DFT results

## CHCHCCHCO adsorbed on the Cu(111) surface
rev-vdW-DF2 results
shortest bond from adsorbate C to surface Cu: 1.96 Å
shortest bond from adsorbate O to surface Cu: 2.21 Å
longest C-H bond length within the adsorbate: 1.11 Å
longest C-C bond length within the adsorbate: 1.44 Å
C-O bond length within the adsorbate: 1.26 Å